Simulation summary

Au-Al compound AuAl2 (#225), He at a vacancy trap on the Au sublattice, He coordinated by 8 Al and 5 Au by RPBE on rescaled r2SCAN geometries (remark: not checked against measurements; a site further from the vacancy may bind it more) => binding energy Eb between the vacancy and the He interstitial (zero-point vibrations omitted, positive if binding is favourable) -0.09 eV, trapping energy of interstitial helium at the vacancy (positive if trapping is favourable, including r2SCAN zero-point energy) -0.09 eV
Ti-Al compound TiAl (#123), He at a vacancy trap on the Al sublattice, He coordinated by 5 Ti and 7 Al, one Ti atom displaced from its own site onto the Al sublattice by r2SCAN (remark: not checked against measurements; run without spin, though r2SCAN would give the crystal moments) => binding energy Eb between the vacancy and the He interstitial (zero-point vibrations omitted, positive if binding is favourable) 2.16 eV, ZPE-corrected binding energy of interstitial helium to the vacancy (positive for attraction) 2.21 eV